{"formula": "AlWTiHf2N5", "sg": "Imm2", "case": "+1% uniaxial strain along [010]", "xc": "WC", "average DOS within approximately ±0.2 eV of the Fermi level [states/eV per atom]": 0.371}
{"formula": "CuSbAs2", "sg": "I-42d", "case": "+1.5% biaxial strain in the (001) plane", "xc": "r²SCAN", "average DOS within approximately ±0.2 eV of the Fermi level [states/eV per atom]": 0.101, "strain energy [meV/atom]": 2.972, "average in-plane stress (tensile positive) [GPa]": 1.330}